Bi1 In1 S2(20-1) (P21/m) | r2SCAN | work function φ: 5.13 eV
Ba1 Cu4 P2(0001) (R-3m) | r2SCAN | work function φ: 3.99 eV
Sc5Te6 (C2/m), (10-1) surface | r2SCAN | work function φ: 3.64 eV
Ir2 Ni1(011) (Immm), spin-restricted | r2SCAN | work function φ: 5.02 eV
tetragonal LaPt2Ge2(100) | r2SCAN+rVV10 | work function φ: 4.13 eV
C1 Hf3 Si1(011) (Cmcm) | r2SCAN | work function φ: 3.80 eV
Nb2 O6 Sr1 Ti2(001) (P4/mmm) | r2SCAN | work function φ: 2.28 eV
Hg3 Sb1 Sr4(114) (I4/mmm) | r2SCAN | work function φ: 2.84 eV